| Formula | Symmetry | Method | Lowest zone-center optical phonon frequency (negative if imaginary) [cm⁻¹] |
|---|---|---|---|
| Pd2AuIn | P4/mmm | optPBE-vdW | 88.55 |
| WMo2S5Se | #156 | r²SCAN+D3(BJ) | 23.23 |